formula; system; method; remark; result
reaction Rh(C2H4)2(Cp)* → Rh(C2H4)(Cp)* + C2H4* on Rh(111) precovered with 5.1 O per nm²; 1.57 nm² cell; optB88-vdW//rev-vdW-DF2; "the same calculation in rev-vdW-DF2 missed its lab check on clean surfaces' barriers; only an estimate, as no saddle converged"; "forward barrier Ea,fwd, referenced to the adsorbed reactant 1.46 eV; transition-state destabilisation relative to the clean surface, both energies referenced to the gas (positive = less stable) -0.15 eV"
HCOOH* → HCOO* + H* on Mo(321) already carrying 9.0 × 10¹⁴ CO/cm²; 1.11 nm² cell; rev-vdW-DF2; "this method missed its lab check on clean surfaces' barriers; the surface itself rearranges; the layer has a lower arrangement that the search missed; the search may have missed a lower arrangement of the layer"; forward barrier Ea,fwd, referenced to the adsorbed reactant 0.78 eV
the reaction Co(iPr-amd)2* → Co(CH3CH(CH3)NC(CH3)NC(CH3)CH3)(iPr-amd)* + H* on Co/Si-terminated CoSi(100) precovered with 14.1 Si per nm²; 1.56 nm² cell, iPr-amd: N,N'-diisopropylacetamidinate; RPBE//rev-vdW-DF2; "the surface itself rearranges; DFT didn't follow the whole path; may be bound too weakly, as this method favours another spin; the reactant is unbound in this method, so this means little"; forward barrier Ea,fwd, referenced to the adsorbed reactant 2.04 eV
reaction Al(EtCp)Cl2* → AlCl2* + (EtCp)* on Al/Ru-terminated RuAl(110); -; r2SCAN+rVV10//rev-vdW-DF2; "the same calculation in rev-vdW-DF2 missed its lab check; an adsorbate's ring lies on the surface, and has nearly left its metal; the slab's lower magnetic state isn't used"; forward barrier Ea,fwd, referenced to the adsorbed reactant 0.43 eV